YTeBr in Pmmn by HSE06+D3 → volume per atom 35.4 Å³/atom
NiHf$_{4}$Ge in I422, no. 97 by PBEsol → volume per atom 18.1 Å³/atom
MnPb2 in I4/mcm by MACE-MPA-0 (machine-learned potential) (remark: not the ground state) → volume per atom 24.5 Å³/atom
ScLa$_{2}$ in R32, no. 155 by PET-OMat-S (machine-learned potential) → volume per atom 33.0 Å³/atom
Ga$_{4}$InP$_{5}$ in I-4m2, no. 119 by PET-OMat-S (machine-learned potential) → volume per atom 21.9 Å³/atom
InLuTe$_{2}$ in Cm, no. 8 by r²SCAN → volume per atom 33.4 Å³/atom
NiCuAl2 in Fm-3m by r²SCAN → volume per atom 12.3 Å³/atom
TiSi2-type Al$_{2}$Ru by TM → volume per atom 13.7 Å³/atom
ZnSc$_{3}$N in R-3c, no. 167 by MACE-MPA-0 (machine-learned potential) → volume per atom 16.9 Å³/atom
ReMoSe$_{4}$ in Cm, no. 8 by rev-vdW-DF2 → volume per atom 20.3 Å³/atom
Pt$_{4}$TiZr$_{2}$Si$_{4}$ in Immm, no. 71 by SCAN+rVV10 → volume per atom 15.6 Å³/atom
Mg$_{4}$As$_{7}$P in P1, no. 1 by HSE06 → volume per atom 26.4 Å³/atom
SrMg$_{2}$SbBi in Cm, no. 8 by PET-OMat-S (machine-learned potential) → volume per atom 31.8 Å³/atom
Sc6SiTe5 in C2/m by r²SCAN → volume per atom 24.9 Å³/atom
GaInTi$_{6}$Se in F-43m, no. 216 by r2SCAN+SOC → volume per atom 18.3 Å³/atom
InRu$_{2}$Y$_{3}$ in P4/mmm, no. 123 by PBEsol → volume per atom 21.2 Å³/atom